Calculated properties

With r²SCAN+rVV10, we obtain for NbTi2SSe5 in No. 156 (+3% biaxial strain in the (0001) plane, other dimensions held) a strain energy E_s of 17.59 meV per atom and a half-trace of the in-plane stress tensor (compression negative) of 4.306 GPa.

With r²SCAN+rVV10, we obtain for Ge2BiSc3Te8 in No. 6 (+1% uniaxial strain along [010]) a strain energy E_s of 0.495 meV per atom and a uniaxial normal stress (compression negative) of 0.581 GPa.

With TM, we obtain for HgTa2O6 in No. 136 (-3% biaxial strain in the (001) plane) a strain energy E_s of 16.96 meV per atom and a half-trace of the in-plane stress tensor (compression negative) of -6.800 GPa.

Calculations on BaSnF6 in No. 225 (-0.8% biaxial strain in the (111) plane) with PET-MAD-S 1.6+D3(BJ) (machine-learned potential) yield a strain energy E_s of 0.056 meV per atom and a half-trace of the in-plane stress tensor (compression negative) of -0.081 GPa.

With r²SCAN, we obtain for AgInTeS in No. 24 (+2% uniaxial strain along [100]) a strain energy E_s of 0.781 meV per atom and a uniaxial normal stress (compression negative) of 0.457 GPa.

Calculations on Nb8Co4SnSb3 in No. 8 (-1.2% biaxial strain in the (100) plane) with MACE-MPA-0 (machine-learned potential) yield a strain energy E_s of 3.201 meV per atom and a half-trace of the in-plane stress tensor (compression negative) of -2.541 GPa.

Calculations on 6H-Ba4Ta2O9 in No. 176 (+2.4% uniaxial strain along [1-100], other dimensions held) with PET-MAD-S 1.6 (machine-learned potential) yield a strain energy E_s of 4.350 meV per atom and a uniaxial normal stress (compression negative) of 3.219 GPa.

Calculations on a 2D sheet of ZrSe3 (+1.2% biaxial strain in its plane) with PET-OMat-S (machine-learned potential) yield a strain energy E_s of 2.237 meV per atom and a mean normal membrane stress (tension positive) of 1.120 N/m.

With r²SCAN, we obtain for Sr3Ca3HfO8 in No. 12 (+1% uniaxial strain along [001]) a strain energy E_s of 0.679 meV per atom and a uniaxial normal stress (compression negative) of 1.516 GPa.

With r²SCAN, we obtain for TiMoCo6 in No. 187 (-3% biaxial strain in the (0001) plane) (remark: doubtful) a strain energy E_s of 38.69 meV per atom.

With r²SCAN, we obtain for ScInSi2O7 in No. 74 (-3% biaxial strain in the (001) plane, other dimensions held) a strain energy E_s of 37.91 meV per atom and a half-trace of the in-plane stress tensor (compression negative) of -22.43 GPa.

With GGA-PBEsol, we obtain for Mg2ZrTiO6 in No. 146 (-2.4% biaxial strain in the (11-20) plane) a strain energy E_s of 12.26 meV per atom and a half-trace of the in-plane stress tensor (compression negative) of -7.543 GPa.

With PET-MAD-S 1.6 (machine-learned potential), we obtain for Co2AlSi2 in P-3m1 (+2.25% shear strain between [1-100] and [11-20]) a strain energy E_s of 2.127 meV per atom and a shear stress of 2.544 GPa.

With r²SCAN, we obtain for orthorhombic SrZrO3 in No. 62 (+3% biaxial strain in the (100) plane) a strain energy E_s of 21.95 meV per atom and a half-trace of the in-plane stress tensor (compression negative) of 8.010 GPa.

With r²SCAN, we obtain for Sc3InN4 in C2/c (+3% biaxial strain in the (001) plane) (remark: doubtful) a strain energy E_s of 28.59 meV per atom.

Calculations on β-GaSe (-1% uniaxial strain along [11-20]) with rev-vdW-DF2 yield a strain energy E_s of 0.729 meV per atom and a uniaxial normal stress (compression negative) of -0.855 GPa.